{"formula": "Cs2OsCl6", "sg": "Fm-3m", "xc": "r2SCAN+rVV10", "absolute value of the spin moment μS at the Os site (SOC included) [μB]": 1.12, "net spin magnetisation including spin-orbit coupling [μB per formula unit]": 1.87}
{"formula": "PuVO3", "sg": "P-1", "xc": "r2SCAN+U", "absolute value of the spin moment μS at the Pu site (SOC included) [μB]": 4.19, "absolute value of the spin moment μS at the V site (SOC included) [μB]": 1.49}
{"formula": "monoclinic AgPuBr6", "sg": "C2/m, monoclinic", "xc": "r2SCAN+rVV10", "absolute value of the spin moment μS at the Ag site (SOC included) [μB]": 0.24, "absolute value of the spin moment μS at the Pu site (SOC included) [μB]": 3.70, "absolute value of the spin moment μS at the Br site (SOC included) [μB]": 0.11}
{"formula": "tetragonal SrBiUO2", "sg": "I4mm, tetragonal", "xc": "r2SCAN", "absolute value of the spin moment μS at the U site (SOC included) [μB]": 1.43, "net spin magnetisation including spin-orbit coupling [μB per formula unit]": 1.85}
{"formula": "tetragonal BaFe2AmO5", "sg": "P4/mmm, tetragonal", "xc": "r2SCAN+U", "absolute value of the spin moment μS at the Fe site (SOC included) [μB]": 3.65, "absolute value of the spin moment μS at the Am site (SOC included) [μB]": 5.33}
{"formula": "PuTc2Ge2C", "sg": "P4/mmm", "xc": "r2SCAN", "absolute value of the spin moment μS at the Pu site (SOC included) [μB]": 4.53, "net spin magnetisation including spin-orbit coupling [μB per formula unit]": 5.36}
{"formula": "orthorhombic VCu5Au6", "sg": "Immm, orthorhombic", "xc": "r2SCAN", "absolute value of the spin moment μS at the V site (SOC included) [μB]": 2.31}
{"formula": "orthorhombic K2Pd3NpS6", "sg": "Fmmm, orthorhombic", "xc": "r2SCAN", "absolute value of the spin moment μS at the Np site (SOC included) [μB]": 2.70}
{"formula": "hexagonal ScFe6Sn6", "sg": "P6/mmm, hexagonal", "xc": "r2SCAN", "absolute value of the spin moment μS at the Fe site (SOC included) [μB]": 2.69}
{"formula": "orthorhombic FePdPt14", "sg": "Amm2, orthorhombic", "xc": "r2SCAN", "absolute value of the spin moment μS at the Fe site (SOC included) [μB]": 3.58, "absolute value of the spin moment μS at the Pd site (SOC included) [μB]": 0.27, "net spin magnetisation including spin-orbit coupling [μB per formula unit]": 6.62}
{"formula": "tetragonal Sr2CaIrO6", "sg": "I4/m, tetragonal", "xc": "r2SCAN", "absolute value of the spin moment μS at the Ir site (SOC included) [μB]": 1.10, "absolute value of the spin moment μS at the O site (SOC included) [μB]": 0.15}
{"formula": "U6Co12Ge4C", "sg": "Im-3m", "xc": "r2SCAN", "absolute value of the spin moment μS at the U site (SOC included) [μB]": 1.35, "absolute value of the spin moment μS at the Co site (SOC included) [μB]": 1.26, "net spin magnetisation including spin-orbit coupling [μB per formula unit]": 2.61}